Calculated properties

With r2SCAN+rVV10, we obtain for the (10-2) surface of monoclinic SnNa2Se3 [#14] (remark: perhaps lowered by a distortion) a surface energy of 0.35 J/m². Calculations on the (110) surface of tetragonal Ga2Co3 [#123] with r2SCAN meta-GGA yield a surface energy of 1.63 J/m². With r2SCAN meta-GGA, we obtain for the (0001) surface of hexagonal ZnCaSi [#187] a surface energy of 1.05 J/m². Calculations on the (310) surface of tetragonal ordered ZnTe0.2Se0.8 [#82] with r2SCAN meta-GGA yield a surface energy of 0.53 J/m². Calculations on the (201) surface of monoclinic Zr5HfC5 [#12] with r2SCAN meta-GGA yield a surface energy of 2.12 J/m². With r2SCAN meta-GGA, we obtain for the (001) surface of Ti2NbMo2 [I4/mmm] a surface energy of 1.56 J/m². Calculations on the (100) surface of cubic Pd16S7 [#217] with r2SCAN meta-GGA yield a surface energy of 1.13 J/m². Calculations on the (100) surface of tetragonal Sr2BaSiO5 [#140] with r2SCAN meta-GGA yield a surface energy of 1.03 J/m².